Computed values

Task: estimate the r2SCAN result for cubic HfRhCuAl(110) surface in F-43m (slab thickness = 4.4 Å).
Answer: work function Φ 4.0 eV

Q: What does GAM give for A15 Mo3Ir?
A: The mean density of states in a window of roughly ±0.4 eV centred on EF is 1.123 states/eV per atom.

Task: estimate the r2SCAN result for La3Fe5O12 garnet.
Answer: cell parameter a 12.79 Å

Task: estimate the PBEsol+DMFT result for orthorhombic Co2FeNi in Pmm2.
Answer: largest local d moment surviving at long times in the paramagnet 1.760 Bohr magnetons and largest equal-time local magnetic moment of any d shell 2.364 Bohr magnetons